Calculated properties

Formula, Symmetry, Case, Functional, Remark, Isotropic component of the aluminum-27 hyperfine interaction [MHz], ²⁷Al anisotropic hyperfine constant b (A∥ = a + 2b) [MHz]
wurtzite AlN, P63mc, "Li–vacancy defect pair (Li_Al–V_N), charge 0, spin 1/2, about Cs symmetry, nucleus: Al with 3 N at 1.82 to 1.84 Å, 3.45 Å from the atom with the most spin", DD-PBE0 on HSE06 geometries, the isotropic part lacks core polarization, 8.41, 7.83